DD-PBE0 on HSE06 geometries predicts that a pair made of a Ca-on-Hf substitution and a Ti-on-Hf substitution in m-HfO2 (charge -1, spin 1/2, about C1 symmetry, nucleus: O with 3 Hf at 2.05 to 2.13 Å, 2.73 Å from the atom with the most spin) (remark: this charge is never the stable one) has a ¹⁷O A_iso of -3.94 MHz, a uniaxial hyperfine constant b of the oxygen-17 nucleus (A∥ = a + 2b) of -3.66 MHz and a Voronoi atomic spin population ρ of 0.020 electrons.